Simulation summary

* gaseous NiH(dmamp), name: (1-dimethylamino-2-methyl-2-propoxo)hydridonickel: ωB97M-V//ωB97X-D3(BJ) Ni 3d character of the added electron's orbital in the geometry-optimised anion 90 %, O 2p character of the added electron's orbital in the geometry-optimised anion 5 %, r_rms (added-electron orbital, anion at its optimized geometry) 1.0 Å